Relaxed structures from a DFT study of the reaction TiCl4 → TiCl3* + Cl* (dissociative adsorption) on bare Pt(111)

They can include metastable forms and reference structures, such as a clean host or a free molecule. Learned potentials proposed many of the starting structures, and made any amorphous part.

A slab (Cl4Pt64Ti), relaxed in r2SCAN+rVV10 with the first 32 atoms held:
69
Lattice="11.1024 0 0 -5.5512 9.615 0 0 0 22.5" pbc="T T F"
Pt 0 1.603 6
Pt 2.776 1.603 6
Pt 5.551 1.603 6
Pt 8.327 1.603 6
Pt -1.388 4.006 6
Pt 1.388 4.006 6
Pt 4.163 4.006 6
Pt 6.939 4.006 6
Pt -2.776 6.41 6
Pt 0 6.41 6
Pt 2.776 6.41 6
Pt 5.551 6.41 6
Pt -4.163 8.814 6
Pt -1.388 8.814 6
Pt 1.388 8.814 6
Pt 4.163 8.814 6
Pt 1.388 0.801 8.266
Pt 4.163 0.801 8.266
Pt 6.939 0.801 8.266
Pt 9.715 0.801 8.266
Pt 0 3.205 8.266
Pt 2.776 3.205 8.266
Pt 5.551 3.205 8.266
Pt 8.327 3.205 8.266
Pt -1.388 5.609 8.266
Pt 1.388 5.609 8.266
Pt 4.163 5.609 8.266
Pt 6.939 5.609 8.266
Pt -2.776 8.012 8.266
Pt 0 8.012 8.266
Pt 2.776 8.012 8.266
Pt 5.551 8.012 8.266
Pt 0.003 0.012 10.492
Pt 2.782 0.015 10.497
Pt 5.566 0.022 10.495
Pt 8.334 0.018 10.49
Pt -1.387 2.43 10.518
Pt 1.394 2.42 10.502
Pt 4.175 2.418 10.498
Pt 6.946 2.444 10.519
Pt -0.018 4.814 10.541
Pt 2.784 4.824 10.495
Pt 5.574 4.824 10.539
Pt -1.4 7.225 10.515
Pt 1.395 7.229 10.483
Pt 4.193 7.214 10.525
Pt -2.767 4.835 10.585
Pt -4.158 7.209 10.57
Pt 0.027 1.62 12.774
Pt 2.795 1.645 12.794
Pt 5.563 1.626 12.801
Pt 8.323 1.598 12.773
Pt 1.428 4.038 12.785
Pt 4.151 4.015 12.774
Pt 0.057 6.475 12.769
Pt 2.762 6.45 12.775
Pt -4.151 8.904 12.776
Pt -1.349 8.896 12.772
Pt 1.404 8.852 12.795
Pt 4.162 8.871 12.783
Pt -1.327 4.02 12.875
Pt 6.921 3.982 12.895
Pt -2.723 6.515 12.892
Pt 5.518 6.467 12.874
Ti 7.392 4.802 15.057
Cl -1.522 3.769 15.239
Cl 5.407 6.185 15.24
Cl -2.525 6.841 15.297
Cl 6.596 3.428 16.587

A slab (Cl4Pt64Ti), relaxed in r2SCAN+rVV10 with the first 32 atoms held:
69
Lattice="11.1024 0 0 -5.5512 9.615 0 0 0 22.5" pbc="T T F"
Pt 0 1.603 6
Pt 2.776 1.603 6
Pt 5.551 1.603 6
Pt 8.327 1.603 6
Pt -1.388 4.006 6
Pt 1.388 4.006 6
Pt 4.163 4.006 6
Pt 6.939 4.006 6
Pt -2.776 6.41 6
Pt 0 6.41 6
Pt 2.776 6.41 6
Pt 5.551 6.41 6
Pt -4.163 8.814 6
Pt -1.388 8.814 6
Pt 1.388 8.814 6
Pt 4.163 8.814 6
Pt 1.388 0.801 8.266
Pt 4.163 0.801 8.266
Pt 6.939 0.801 8.266
Pt 9.715 0.801 8.266
Pt 0 3.205 8.266
Pt 2.776 3.205 8.266
Pt 5.551 3.205 8.266
Pt 8.327 3.205 8.266
Pt -1.388 5.609 8.266
Pt 1.388 5.609 8.266
Pt 4.163 5.609 8.266
Pt 6.939 5.609 8.266
Pt -2.776 8.012 8.266
Pt 0 8.012 8.266
Pt 2.776 8.012 8.266
Pt 5.551 8.012 8.266
Pt 5.559 0.005 10.493
Pt -1.388 2.405 10.505
Pt 1.392 2.403 10.501
Pt 4.166 2.407 10.505
Pt 6.936 2.427 10.533
Pt 0.001 4.811 10.501
Pt 2.776 4.808 10.497
Pt 5.552 4.819 10.534
Pt 8.316 4.804 10.532
Pt -1.389 7.212 10.498
Pt 1.392 7.213 10.505
Pt 4.173 7.208 10.534
Pt 6.929 7.206 10.529
Pt -2.776 9.614 10.498
Pt 2.794 9.602 10.533
Pt 5.542 9.608 10.532
Pt 0.018 1.624 12.78
Pt 2.777 1.607 12.794
Pt 5.536 1.582 12.787
Pt 8.328 1.605 12.776
Pt -1.361 4.013 12.78
Pt 1.386 4.007 12.793
Pt 4.132 3.992 12.782
Pt -2.735 6.442 12.785
Pt 0.003 6.411 12.794
Pt 2.747 6.392 12.782
Pt -4.116 8.835 12.785
Pt -1.378 8.821 12.793
Pt 1.361 8.813 12.786
Pt 6.942 4 12.865
Pt 5.558 6.415 12.887
Pt 4.158 8.822 12.864
Cl 6.787 4.265 15.213
Cl 4.308 8.554 15.212
Ti 5.552 6.412 15.251
Cl 3.872 5.441 16.309
Cl -3.857 7.391 16.279

A slab (Cl4Pt64Ti), relaxed in r2SCAN+rVV10 with the first 32 atoms held:
69
Lattice="11.1024 0 0 -5.5512 9.615 0 0 0 22.5" pbc="T T F"
Pt 0 1.603 6
Pt 2.776 1.603 6
Pt 5.551 1.603 6
Pt 8.327 1.603 6
Pt -1.388 4.006 6
Pt 1.388 4.006 6
Pt 4.163 4.006 6
Pt 6.939 4.006 6
Pt -2.776 6.41 6
Pt 0 6.41 6
Pt 2.776 6.41 6
Pt 5.551 6.41 6
Pt -4.163 8.814 6
Pt -1.388 8.814 6
Pt 1.388 8.814 6
Pt 4.163 8.814 6
Pt 1.388 0.801 8.266
Pt 4.163 0.801 8.266
Pt 6.939 0.801 8.266
Pt 9.715 0.801 8.266
Pt 0 3.205 8.266
Pt 2.776 3.205 8.266
Pt 5.551 3.205 8.266
Pt 8.327 3.205 8.266
Pt -1.388 5.609 8.266
Pt 1.388 5.609 8.266
Pt 4.163 5.609 8.266
Pt 6.939 5.609 8.266
Pt -2.776 8.012 8.266
Pt 0 8.012 8.266
Pt 2.776 8.012 8.266
Pt 5.551 8.012 8.266
Pt 5.553 0 10.497
Pt 8.325 0 10.497
Pt -1.39 2.415 10.532
Pt 1.388 2.403 10.505
Pt 4.166 2.414 10.532
Pt 6.939 2.416 10.529
Pt -0.021 4.798 10.533
Pt 2.796 4.798 10.533
Pt 5.56 4.8 10.534
Pt 8.318 4.8 10.534
Pt -4.163 7.21 10.497
Pt -1.389 7.206 10.505
Pt 1.388 7.201 10.493
Pt 4.165 7.206 10.505
Pt -2.773 9.612 10.501
Pt 5.548 9.612 10.501
Pt 5.557 1.55 12.784
Pt 8.321 1.55 12.784
Pt 0.008 1.576 12.78
Pt 2.767 1.576 12.78
Pt 1.388 4.003 12.777
Pt -2.777 6.443 12.782
Pt 0.012 6.431 12.786
Pt 2.765 6.431 12.786
Pt 5.554 6.443 12.782
Pt -4.163 8.815 12.793
Pt -1.39 8.809 12.793
Pt 1.388 8.8 12.793
Pt 4.166 8.809 12.793
Pt -1.38 4.005 12.865
Pt 4.156 4.005 12.865
Pt 6.939 3.997 12.888
Cl -1.687 4.01 15.213
Cl 4.465 4.009 15.213
Ti 6.941 4.008 15.255
Cl 6.941 2.059 16.294
Cl 6.94 5.949 16.31

A slab (Cl4Pt64Ti), relaxed in r2SCAN+rVV10 with the first 32 atoms held:
69
Lattice="11.1024 0 0 -5.5512 9.615 0 0 0 22.5" pbc="T T F"
Pt 0 1.602 6
Pt 2.776 1.602 6
Pt 5.551 1.602 6
Pt 8.327 1.602 6
Pt -1.388 4.006 6
Pt 1.388 4.006 6
Pt 4.163 4.006 6
Pt 6.939 4.006 6
Pt -2.776 6.41 6
Pt 0 6.41 6
Pt 2.776 6.41 6
Pt 5.551 6.41 6
Pt -4.163 8.814 6
Pt -1.388 8.814 6
Pt 1.388 8.814 6
Pt 4.163 8.814 6
Pt 1.388 0.801 8.266
Pt 4.163 0.801 8.266
Pt 6.939 0.801 8.266
Pt 9.715 0.801 8.266
Pt 0 3.205 8.266
Pt 2.776 3.205 8.266
Pt 5.551 3.205 8.266
Pt 8.327 3.205 8.266
Pt -1.388 5.609 8.266
Pt 1.388 5.609 8.266
Pt 4.163 5.609 8.266
Pt 6.939 5.609 8.266
Pt -2.776 8.012 8.266
Pt 0 8.012 8.266
Pt 2.776 8.012 8.266
Pt 5.551 8.012 8.266
Pt 2.764 0.01 10.514
Pt 5.559 0.016 10.483
Pt 8.356 -0.001 10.524
Pt -1.385 2.413 10.492
Pt 1.394 2.416 10.496
Pt 4.178 2.424 10.495
Pt 6.946 2.419 10.489
Pt -2.775 4.831 10.517
Pt 0.006 4.821 10.501
Pt 2.787 4.819 10.498
Pt 5.559 4.846 10.519
Pt -1.406 7.216 10.541
Pt 1.396 7.225 10.495
Pt 4.186 7.225 10.539
Pt -4.156 7.236 10.587
Pt -5.547 9.61 10.57
Pt 5.567 1.635 12.793
Pt 0.012 1.686 12.774
Pt 2.815 1.677 12.769
Pt 8.325 1.654 12.781
Pt -1.361 4.017 12.773
Pt 1.408 4.042 12.792
Pt 4.175 4.024 12.801
Pt 6.935 3.996 12.772
Pt 0.04 6.435 12.784
Pt 2.763 6.412 12.774
Pt 1.374 8.846 12.775
Pt -1.331 8.872 12.768
Pt -2.714 6.417 12.874
Pt 5.532 6.379 12.897
Pt -4.112 8.91 12.891
Pt 4.129 8.865 12.875
Ti 6.006 7.201 15.056
Cl -2.907 6.171 15.238
Cl 4.022 8.586 15.239
Cl -3.911 9.243 15.294
Cl 5.21 5.83 16.588

A slab (Cl4Pt64Ti), relaxed in r2SCAN+rVV10 with the first 32 atoms held:
69
Lattice="11.1024 0 0 -5.5512 9.615 0 0 0 22.5" pbc="T T F"
Pt 0 1.603 6
Pt 2.776 1.603 6
Pt 5.551 1.603 6
Pt 8.327 1.603 6
Pt -1.388 4.006 6
Pt 1.388 4.006 6
Pt 4.163 4.006 6
Pt 6.939 4.006 6
Pt -2.776 6.41 6
Pt 0 6.41 6
Pt 2.776 6.41 6
Pt 5.551 6.41 6
Pt -4.163 8.814 6
Pt -1.388 8.814 6
Pt 1.388 8.814 6
Pt 4.163 8.814 6
Pt 1.388 0.801 8.266
Pt 4.163 0.801 8.266
Pt 6.939 0.801 8.266
Pt 9.715 0.801 8.266
Pt 0 3.205 8.266
Pt 2.776 3.205 8.266
Pt 5.551 3.205 8.266
Pt 8.327 3.205 8.266
Pt -1.388 5.609 8.266
Pt 1.388 5.609 8.266
Pt 4.163 5.609 8.266
Pt 6.939 5.609 8.266
Pt -2.776 8.012 8.266
Pt 0 8.012 8.266
Pt 2.776 8.012 8.266
Pt 5.551 8.012 8.266
Pt 5.539 0.012 10.494
Pt 11.084 0.006 10.518
Pt 1.372 2.409 10.506
Pt 4.163 2.416 10.514
Pt 6.928 2.4 10.519
Pt 9.679 2.405 10.524
Pt -0.009 4.807 10.5
Pt 5.535 4.834 10.549
Pt 8.313 4.808 10.494
Pt -1.392 7.221 10.498
Pt 1.375 7.22 10.494
Pt 4.144 7.228 10.518
Pt 6.926 7.218 10.505
Pt -2.81 9.612 10.536
Pt 8.333 0.009 10.566
Pt 2.791 4.789 10.554
Pt 2.756 1.643 12.789
Pt 5.516 1.592 12.819
Pt -0.052 1.657 12.776
Pt -1.408 4.03 12.804
Pt 1.324 4.02 12.811
Pt 6.943 4.002 12.808
Pt 5.531 6.324 12.767
Pt -2.766 6.402 12.758
Pt -0.034 6.414 12.801
Pt 2.697 6.424 12.77
Pt -1.379 8.827 12.795
Pt 1.307 8.813 12.807
Pt -4.093 8.885 12.784
Pt 4.019 8.905 12.81
Pt 8.255 1.654 12.946
Pt 4.093 3.997 12.909
Cl 5.51 8.027 14.553
Ti 6.748 2.526 14.96
Cl 4.697 3.668 15.3
Cl 6.528 0.603 16.033
Cl 8.244 3.737 16.049

A slab (Cl4Pt64Ti), relaxed in r2SCAN+rVV10 with the first 32 atoms held:
69
Lattice="11.1024 0 0 -5.5512 9.615 0 0 0 22.5" pbc="T T F"
Pt 0 1.603 6
Pt 2.776 1.603 6
Pt 5.551 1.603 6
Pt 8.327 1.603 6
Pt -1.388 4.006 6
Pt 1.388 4.006 6
Pt 4.163 4.006 6
Pt 6.939 4.006 6
Pt -2.776 6.41 6
Pt 0 6.41 6
Pt 2.776 6.41 6
Pt 5.551 6.41 6
Pt -4.163 8.814 6
Pt -1.388 8.814 6
Pt 1.388 8.814 6
Pt 4.163 8.814 6
Pt 1.388 0.801 8.266
Pt 4.163 0.801 8.266
Pt 6.939 0.801 8.266
Pt 9.715 0.801 8.266
Pt 0 3.205 8.266
Pt 2.776 3.205 8.266
Pt 5.551 3.205 8.266
Pt 8.327 3.205 8.266
Pt -1.388 5.609 8.266
Pt 1.388 5.609 8.266
Pt 4.163 5.609 8.266
Pt 6.939 5.609 8.266
Pt -2.776 8.012 8.266
Pt 0 8.012 8.266
Pt 2.776 8.012 8.266
Pt 5.551 8.012 8.266
Pt 5.542 0.021 10.544
Pt 8.319 0.007 10.526
Pt 11.099 0.004 10.508
Pt 1.373 2.409 10.509
Pt 4.163 2.404 10.509
Pt 6.946 2.392 10.543
Pt 9.704 2.398 10.542
Pt -0.01 4.803 10.511
Pt 2.785 4.786 10.542
Pt 5.551 4.8 10.505
Pt -4.16 7.208 10.498
Pt -1.385 7.2 10.5
Pt 1.378 7.204 10.493
Pt 4.149 7.208 10.492
Pt -2.779 9.608 10.501
Pt 8.309 4.785 10.552
Pt 5.52 1.468 12.795
Pt 0.017 1.584 12.843
Pt 2.736 1.575 12.762
Pt 1.34 4.014 12.831
Pt 4.043 4.063 12.785
Pt 7.018 4.078 12.787
Pt -2.766 6.444 12.808
Pt -0.012 6.411 12.816
Pt 2.736 6.438 12.798
Pt 5.543 6.444 12.757
Pt -4.178 8.812 12.801
Pt -1.426 8.762 12.803
Pt 1.38 8.751 12.796
Pt 4.176 8.785 12.784
Pt 8.341 1.551 12.875
Pt -1.361 4.042 12.867
Cl 5.504 3.218 14.542
Ti -0.944 2.844 14.99
Cl 8.411 1.438 15.407
Cl 0.897 2.038 15.933
Cl -1.368 4.654 16.181

A slab (Cl4Pt64Ti), relaxed in r2SCAN+rVV10 with the first 32 atoms held:
69
Lattice="11.1024 0 0 -5.5512 9.615 0 0 0 22.5" pbc="T T F"
Pt 0 1.603 6
Pt 2.776 1.603 6
Pt 5.551 1.603 6
Pt 8.327 1.603 6
Pt -1.388 4.006 6
Pt 1.388 4.006 6
Pt 4.163 4.006 6
Pt 6.939 4.006 6
Pt -2.776 6.41 6
Pt 0 6.41 6
Pt 2.776 6.41 6
Pt 5.551 6.41 6
Pt -4.163 8.814 6
Pt -1.388 8.814 6
Pt 1.388 8.814 6
Pt 4.163 8.814 6
Pt 1.388 0.801 8.266
Pt 4.163 0.801 8.266
Pt 6.939 0.801 8.266
Pt 9.715 0.801 8.266
Pt 0 3.205 8.266
Pt 2.776 3.205 8.266
Pt 5.551 3.205 8.266
Pt 8.327 3.205 8.266
Pt -1.388 5.609 8.266
Pt 1.388 5.609 8.266
Pt 4.163 5.609 8.266
Pt 6.939 5.609 8.266
Pt -2.776 8.012 8.266
Pt 0 8.012 8.266
Pt 2.776 8.012 8.266
Pt 5.551 8.012 8.266
Pt 1.395 2.404 10.485
Pt 4.156 2.413 10.492
Pt 6.929 2.406 10.503
Pt 9.71 2.405 10.509
Pt -0.024 4.796 10.543
Pt 2.778 4.83 10.515
Pt 8.321 4.808 10.513
Pt -1.391 7.215 10.493
Pt 1.402 7.199 10.522
Pt 6.911 7.206 10.518
Pt -2.784 9.611 10.496
Pt -0.001 9.606 10.49
Pt 5.534 9.598 10.513
Pt 8.333 0.015 10.557
Pt 5.566 4.813 10.556
Pt 4.142 7.216 10.576
Pt 0.042 1.598 12.747
Pt 8.308 1.507 12.771
Pt 2.775 1.587 12.799
Pt 5.507 1.577 12.763
Pt 1.419 3.977 12.781
Pt 4.123 3.968 12.797
Pt 6.838 4.049 12.79
Pt -1.294 4.066 12.793
Pt -2.773 6.452 12.77
Pt -0.015 6.452 12.792
Pt -4.128 8.826 12.792
Pt -1.402 8.82 12.803
Pt 1.331 8.795 12.793
Pt 2.732 6.387 12.924
Pt 5.571 6.414 12.897
Pt 4.185 8.811 12.905
Cl 8.336 3.209 14.571
Ti 4.584 6.948 14.996
Cl 2.54 6.081 15.47
Cl 4.443 9.147 15.505
Cl 5.983 6.038 16.424

A slab (Cl4Pt64Ti), relaxed in r2SCAN+rVV10 with the first 32 atoms held:
69
Lattice="11.1024 0 0 -5.5512 9.615 0 0 0 22.5" pbc="T T F"
Pt 0 1.602 6
Pt 2.776 1.602 6
Pt 5.551 1.602 6
Pt 8.327 1.602 6
Pt -1.388 4.006 6
Pt 1.388 4.006 6
Pt 4.163 4.006 6
Pt 6.939 4.006 6
Pt -2.776 6.41 6
Pt 0 6.41 6
Pt 2.776 6.41 6
Pt 5.551 6.41 6
Pt -4.163 8.814 6
Pt -1.388 8.814 6
Pt 1.388 8.814 6
Pt 4.163 8.814 6
Pt 1.388 0.801 8.266
Pt 4.163 0.801 8.266
Pt 6.939 0.801 8.266
Pt 9.715 0.801 8.266
Pt 0 3.205 8.266
Pt 2.776 3.205 8.266
Pt 5.551 3.205 8.266
Pt 8.327 3.205 8.266
Pt -1.388 5.609 8.266
Pt 1.388 5.609 8.266
Pt 4.163 5.609 8.266
Pt 6.939 5.609 8.266
Pt -2.776 8.012 8.266
Pt 0 8.012 8.266
Pt 2.776 8.012 8.266
Pt 5.551 8.012 8.266
Pt 2.79 0.002 10.494
Pt 5.57 0 10.496
Pt 1.377 2.388 10.513
Pt 4.179 2.395 10.492
Pt 6.968 2.419 10.549
Pt 9.722 2.386 10.542
Pt -2.77 4.809 10.507
Pt 0.012 4.811 10.495
Pt 2.784 4.81 10.485
Pt 5.562 4.8 10.5
Pt -4.155 7.212 10.506
Pt -1.402 7.2 10.542
Pt 1.396 7.222 10.498
Pt 4.194 7.217 10.543
Pt 2.788 9.609 10.542
Pt 11.087 0.007 10.572
Pt 2.814 1.605 12.784
Pt 5.548 1.566 12.806
Pt 6.95 3.89 12.783
Pt -1.338 4.022 12.756
Pt 1.42 4.017 12.778
Pt 4.149 3.982 12.757
Pt 0.06 6.411 12.802
Pt 2.747 6.396 12.782
Pt 5.481 6.444 12.76
Pt -2.653 6.47 12.793
Pt -4.107 8.834 12.759
Pt 1.372 8.795 12.815
Pt -1.341 8.85 12.802
Pt 0.064 1.631 12.909
Pt 8.32 1.585 12.894
Pt 4.151 8.81 12.92
Cl 6.97 5.605 14.565
Ti 9.291 1.034 14.997
Cl 0.202 1.966 15.455
Cl 3.978 8.455 15.501
Cl 7.85 1.878 16.426
